C-precovered Rh(111) (4.0 C per nm²) with adsorbed CH, slab area 1.01 × 10⁻¹⁴ cm² per cell; rev-vdW-DF2; adsorbate net charge from Bader charge analysis -0.22 e; ΔΦ (after minus before adsorption) -0.23 eV; highest harmonic vibrational frequency of the adsorbate 3009 cm⁻¹
Si(OEt)4 adsorbed on Si(100)-(2×1), with one F on each dimer atom, molecularly adsorbed at 0.85 per nm²; r²SCAN+rVV10 (remark: at best metastable, as a reacted form is lower in r2SCAN+rVV10); Q_Bader(adsorbate), net 0.05 e; vacuum level shift upon adsorption -0.89 eV
O-precovered Ru(10-15) (8.9 O per nm²) with adsorbed CO2, slab area 1.35 × 10⁻¹⁴ cm² per cell; rev-vdW-DF2 (remark: the search may have missed a lower arrangement of the layer); adsorbate net charge from Bader charge analysis 0.01 e; ΔΦ (after minus before adsorption) -0.21 eV; highest harmonic vibrational frequency of the adsorbate 2326 cm⁻¹
TiF4 adsorbed on the amorphous HfO2 surface carrying 6.7 OH per square nanometre, molecularly adsorbed at 0.84 per nm²; r²SCAN+rVV10 (remark: partly dissociated, with a bond stretched by over 18%; one small patch, and a learned potential made the glass; a bond of the surface opens); Q_Bader(adsorbate), net -0.25 e; vacuum level shift upon adsorption 0.85 eV
HF on a Ge(100)-(2×1) slab whose dimer atoms each carry one H, molecularly adsorbed at 0.78 per nm²; r²SCAN+rVV10; Q_Bader(adsorbate), net -0.05 e; vacuum level shift upon adsorption 0.04 eV
adsorbed SiFI on Co/Si-terminated CoSi(100); rev-vdW-DF2; adsorbate net charge from Bader charge analysis 0.03 e; Δφ on adsorption at 1.17 nm² per adsorbate 0.21 eV; highest harmonic vibrational frequency of the adsorbate 803 cm⁻¹
CH3CH2CH adsorbed on Si-terminated C54-TiSi2(111); rev-vdW-DF2; adsorbate net charge from Bader charge analysis -1.30 e; Δφ on adsorption at 1.36 nm² per adsorbate -0.31 eV; highest harmonic vibrational frequency of the adsorbate 3009 cm⁻¹
TMA precursor adsorbed on bare TaC(100), molecularly adsorbed at 0.78 per nm²; r²SCAN+rVV10; Q_Bader(adsorbate), net 0.10 e; change in surface work function due to the adsorbate -0.06 eV